Calculated properties

crystal  space group  method  result
NaCa$_2$N  P6$_3$/mmc  DFT-LDA  heat of formation -0.75 eV per atom
Ac$_3$TiBi$_5$  P6$_3$/mcm  r²SCAN+rVV10  average volume per atom 32.0 Å3/atom
Sr3Bi4I2  I4/mmm  r2SCAN meta-GGA  quasi-static Q$_{LSPR}$ (−ε$_1$/ε$_2$) at 633 nm 3.36; reflectance at 633 nm 69 %
HfRuSb  F$\bar{4}$3m  r2SCAN meta-GGA  mass density 10.74 g/cc; energy above the convex hull of competing phases 58 meV per atom; energy of cohesion 5.67 eV per atom; N(E$_F$) 1.12 per eV per atom